InAl6Sb3As4 [C2/m], at 2 GPa; HSEsol; density of states within about 0.4 eV of the Fermi level: 0.274 states/eV per atom
MgScWO<sub>4</sub> [Imma]; r2SCAN+D3(BJ); density of states within about 0.4 eV of the Fermi level: 0.298 states/eV per atom
Y2Sc2Se3S [Pm]; DFT-LDA; density of states within about 0.4 eV of the Fermi level: 0.423 states/eV per atom
HfTi<sub>3</sub>Ga<sub>4</sub>Sb<sub>4</sub> [I4mm]; r2SCAN+SOC; density of states within about 0.4 eV of the Fermi level: 0.714 states/eV per atom; energy of mixing from TiGaSb and HfGaSb in the P4/nmm structure: 7.744 meV/atom
AuAg<sub>4</sub>In [P2/m]; DFT (PBEsol); density of states within about 0.4 eV of the Fermi level: 0.306 states/eV per atom
Sn [Fm-3m]; DFT (PBEsol) (remark: doubtful); density of states within about 0.4 eV of the Fermi level: 0.463 states/eV per atom
In2Ga4N4SbAs [C2]; HSE06 hybrid DFT; density of states within about 0.4 eV of the Fermi level: 0.144 states/eV per atom
LaAuAl [Imm2], on the lattice of LaZnAl; optB88-vdW; density of states within about 0.4 eV of the Fermi level: 0.644 states/eV per atom
Ag<sub>5</sub>Sn [P2/m]; optB88-vdW; density of states within about 0.4 eV of the Fermi level: 0.295 states/eV per atom
Sc<sub>4</sub>Zn<sub>3</sub>CuSn<sub>4</sub> [Imm2]; DFT (PBEsol); density of states within about 0.4 eV of the Fermi level: 0.430 states/eV per atom
HfSnSe4 [P-1]; HSE06+D3(BJ); density of states within about 0.4 eV of the Fermi level: 0.085 states/eV per atom
Hf<sub>2</sub>TaTi<sub>3</sub>N<sub>6</sub> [R32]; HSE06 hybrid DFT; density of states within about 0.4 eV of the Fermi level: 0.278 states/eV per atom
Zr<sub>2</sub>AlN [C2/m]; r2SCAN+D3(BJ)-ATM+SOC; density of states within about 0.4 eV of the Fermi level: 0.355 states/eV per atom
Ti6Nb3NiPd2 [Cmmm]; DFT (PBEsol); density of states within about 0.4 eV of the Fermi level: 1.014 states/eV per atom
TiNbWAl [Cmm2]; WC; density of states within about 0.4 eV of the Fermi level: 0.592 states/eV per atom
TaSiTe [P4/nmm]; HSE06+D3(BJ); density of states within about 0.4 eV of the Fermi level: 0.366 states/eV per atom
LiNi<sub>2</sub>P<sub>2</sub> [Fmmm]; r2SCAN meta-GGA; density of states within about 0.4 eV of the Fermi level: 0.491 states/eV per atom
Mg2TaAlB8 [P6/mmm]; LDA (VWN); density of states within about 0.4 eV of the Fermi level: 0.151 states/eV per atom
SrNbO<sub>3</sub> [R-3c]; AM05; density of states within about 0.4 eV of the Fermi level: 0.248 states/eV per atom
Y<sub>6</sub>BiO<sub>12</sub> [R-3]; DFT-LDA; density of states within about 0.4 eV of the Fermi level: 0.578 states/eV per atom
TaW<sub>2</sub>Ti [Imm2]; SOGGA; density of states within about 0.4 eV of the Fermi level: 0.896 states/eV per atom
L11 CuNi [R-3m]; optB88-vdW (remark: doubtful); density of states within about 0.4 eV of the Fermi level: 1.141 states/eV per atom; spin polarisation near the Fermi level: -16.66 %; largest spin moment on one atom: 0.176 μB
Mn<sub>3</sub>Si [Pm-3n]; DFT (PBEsol); density of states within about 0.4 eV of the Fermi level: 1.404 states/eV per atom; spin polarisation near the Fermi level: 25.76 %; largest spin moment on one atom: 0.540 μB [experiment: Mn3Si (DO3, Fm-3m): ordered moment = 1.72 μB (for Mn, B site)]
η-AuSn<sub>4</sub> [Ccce]; DFT-LDA; density of states within about 0.4 eV of the Fermi level: 0.451 states/eV per atom
D019 MoCo<sub>3</sub> [P6<sub>3</sub>/mmc]; DFT-LDA; density of states within about 0.4 eV of the Fermi level: 1.016 states/eV per atom; spin polarisation near the Fermi level: -1.68 %; largest spin moment on one atom: 0.191 μB
Sc<sub>6</sub>OsRu<sub>3</sub>Au<sub>2</sub> [I4mm]; DFT (PBEsol); density of states within about 0.4 eV of the Fermi level: 0.430 states/eV per atom; shear modulus (Hill average): 65.51 GPa; Young's modulus (Hill average): 171.2 GPa; highest zone-centre vibration of the computed cell: 324.7 cm⁻¹; energy of mixing from Sc3Ru2Au and Sc3Os2Au in the P4/mmm structure: -1.023 meV/atom; Poisson's ratio (Hill average): 0.306
HfCu3S4 [P-43m]; optB88-vdW; density of states within about 0.4 eV of the Fermi level: 0.729 states/eV per atom
L12 CoPt<sub>3</sub>; optB86b-vdW; density of states within about 0.4 eV of the Fermi level: 1.376 states/eV per atom; spin polarisation near the Fermi level: -44.82 %; largest spin moment on one atom: 1.909 μB [experiment: ordered moment = 1.64 μB (L1_2 ordered, for Co, bulk, chemically ordered, polarized neutron scattering)]
NbRh2Sn [I4/mmm]; DFT-LDA; density of states within about 0.4 eV of the Fermi level: 0.684 states/eV per atom
ZrTi [P-6m2], 1 + 1 superlattice; rev-vdW-DF2; density of states within about 0.4 eV of the Fermi level: 1.291 states/eV per atom
NbWRu6Si4 [I4/mmm], at 2 GPa; optPBE-vdW; density of states within about 0.4 eV of the Fermi level: 0.526 states/eV per atom
TiCu<sub>2</sub> [Cmcm]; DFT-LDA; density of states within about 0.4 eV of the Fermi level: 0.563 states/eV per atom